Simulation summary

GeSi3O8 [Pmmm] was studied in LAK (remark: doubtful: it includes the strain energy of another functional's geometry), where its E − E(Immm ordering) equals 10.68 meV/atom.

Within optB86b-vdW, Sn3SiO8 [Cmmm, #65] (remark: doubtful: it includes the strain energy of another functional's geometry) is found to have an E − E(Immm ordering) of -14.76 meV/atom.

Ge3SiO8 [Pmm2, #25] was studied in DFT-PBEsol (remark: doubtful: it includes the strain energy of another functional's geometry), where its E − E(Immm ordering) equals 3.458 meV/atom.

VTi2CN2 [C2, #5] (Imm2 ordering) was studied in GFN1-xTB (tight binding), where its E − E(Immm ordering) equals 36.26 meV/atom.

ZnMg2O3 [C2/m, #12] was studied in DFT-PBE, where its E − E(Immm ordering) equals 0.940 meV/atom.

SnGeSi2O8 [Pmmm] was studied in PET-MAD-S 1.6+D3(BJ) (machine-learned potential), where its E − E(Immm ordering) equals 17.89 meV/atom.

Within MACE-MPA-0 (machine-learned potential), TaBi2SbO8 [Cmmm, #65] is found to have an E − E(Immm ordering) of -0.247 meV/atom.

Sn3GeO8 [Pmm2, #25] was studied in DFT-PBEsol (remark: doubtful: it includes the strain energy of another functional's geometry), where its E − E(Immm ordering) equals 6.853 meV/atom.

HfSnSi2O8 [Cmmm] was studied in DFT-r2SCAN (remark: doubtful: it includes the strain energy of another functional's geometry), where its E − E(Immm ordering) equals 0.717 meV/atom.

Within SevenNet-l3i5+D3(BJ) (machine-learned potential), SnSi3O8 [Pmmm, #47] is found to have an E − E(Immm ordering) of 50.14 meV/atom.

Li2PdO2 [C2] was studied in MACE-MPA-0 (machine-learned potential), where its E − E(Immm ordering) equals 106.9 meV/atom.

Within DFT-PBEsol, InY2N3 [C2/c, #15] is found to have an E − E(Immm ordering) of 2.485 meV/atom.

TiSnSi2O8 [Imm2] was studied in DFT-r2SCAN (remark: doubtful: it includes the strain energy of another functional's geometry), where its E − E(Immm ordering) equals -0.077 meV/atom.

Within DFT (LDA), InSc2N3 [C2/m, #12] (remark: doubtful: it includes the strain energy of another functional's geometry) is found to have an E − E(Immm ordering) of -3.256 meV/atom.

TaNb2C3 [C2/m] (C2/m order) was studied in PW91 (remark: doubtful: it includes the strain energy of another functional's geometry), where its E − E(Immm ordering) equals 0.352 meV/atom.

Within MACE-MPA-0 (machine-learned potential), NbZr2N3 [C2/c, #15] is found to have an E − E(Immm ordering) of -2.316 meV/atom.

GaSc2N3 [C2/m, #12] was studied in DFT-PBE, where its E − E(Immm ordering) equals 0.269 meV/atom.

Within MACE-MPA-0 (machine-learned potential), Ta2ZrC3 [C2/m, #12] is found to have an E − E(Immm ordering) of -16.08 meV/atom.

Cd2HgF6 [C2/m] was studied in DFT-HSE06 (remark: doubtful: it includes the strain energy of another functional's geometry), where its E − E(Immm ordering) equals 0.013 meV/atom.

Zr2HfN3 [C2/m, #12] (C2/m ordering) was studied in DFT-PBE (remark: doubtful: it includes the strain energy of another functional's geometry), where its E − E(Immm ordering) equals -1.001 meV/atom.

CuLi2O2 [C2/c, #15] was studied in revPBE (remark: doubtful: it includes the strain energy of another functional's geometry), where its E − E(Immm ordering) equals 140.3 meV/atom.

Within DFT-PBEsol, Zr3HfO8 [Pmmm, #47] (remark: doubtful: it includes the strain energy of another functional's geometry) is found to have an E − E(Immm ordering) of 0.120 meV/atom.